Calculated properties

r²SCAN run on hexagonal YZrCu2Ga2(11-20) surface in P-6m2, hexagonal, t_film = 6.4 Å finished: N(E) within ~0.2 eV of EF = 0.855 states/eV per atom
rev-vdW-DF2 run on triclinic Pt2Cu13(001) surface in P-1, triclinic, t_film = 10.9 Å finished: N(E) within ~0.2 eV of EF = 0.333 states/eV per atom
r2SCAN+SOC run on tetragonal Rh5Pt2(100) surface in I4/mmm, tetragonal, t_film = 5.4 Å (remark: doubtful: the cells may differ in a second way, such as a distortion that only some of them made, so their differences needn't come from the stated change) finished: N(E) within ~0.2 eV of EF = 1.808 states/eV per atom
GAM run on hexagonal Y3PtPd2In3(10-10) surface in P-62m, hexagonal, t_film = 13.1 Å (remark: doubtful) finished: N(E) within ~0.2 eV of EF = 0.707 states/eV per atom
r2SCAN+rVV10 run on tetragonal CaRhNiSi2(100) surface in I-4m2, tetragonal, t_film = 4.0 Å finished: N(E) within ~0.2 eV of EF = 0.519 states/eV per atom
OFR2 run on orthorhombic Au2Ag(100) surface in Cmcm, orthorhombic, t_film = 10.2 Å finished: N(E) within ~0.2 eV of EF = 0.283 states/eV per atom
r²SCAN run on CaNbB4, (11-20) film, about 8 Å thick finished: N(E) within ~0.2 eV of EF = 0.371 states/eV per atom
GGA-PBEsol run on tetragonal Sc2IrAl(110) surface in P4/mmm, tetragonal, t_film = 7.0 Å finished: N(E) within ~0.2 eV of EF = 0.665 states/eV per atom
GGA-PBEsol run on Ni2MnGa in I4/mmm finished: N(E) within ~0.2 eV of EF = 0.444 states/eV per atom, mean Fermi speed = 4.527 10⁵ m/s, spin polarization near EF = 6.97 %, highest spin moment of any atom = 3.165 μ_B; vs measured: Ni2MnGa (L2_1, Fm-3m): ordered moment 3.86 μB (for Mn)
r2SCAN+D3(BJ) run on monoclinic TaSnSe4 in C2/m, monoclinic finished: N(E) within ~0.2 eV of EF = 0.384 states/eV per atom
HSE06 run on tetragonal RhAg3Zn4 in P4/mmm, tetragonal finished: N(E) within ~0.2 eV of EF = 0.211 states/eV per atom
SCAN+rVV10 run on Ti3Co2Cu3 in P-62m, (10-10) surface, 16.8 Å film finished: N(E) within ~0.2 eV of EF = 0.694 states/eV per atom